Calculated properties

formula, symmetry, case, functional, remark, result
RuTi, Pm-3m, O trapped at a vacancy of Ru, r²SCAN+rVV10 on rescaled r²SCAN geometries, not checked against measurements, log10 of the vacancy-to-host-atom ratio at which half of the oxygen is trapped at 100 °C -35.7; log10 of the vacancy-to-host-atom ratio at which half of the oxygen is trapped at 400 °C -19.9; log10 of the vacancy-to-host-atom ratio at which half of the oxygen is trapped at 800 °C -12.6
SiH2(NHtBu)2 adsorbed on bare β-Ga2O3(010), -, "coverage 0.49 per nm², reacted: split into SiC4H11N (on Ga and O) and C4H11N (unbound), 1 Si-H and 1 Si-N bonds opened and 1 N-H bond formed", r²SCAN+rVV10, "not checked against measurements; the surface is metastable, as it has a lower form; other products may be lower", E_ads for reactive adsorption from the gas phase (negative if exothermic) -3.71 eV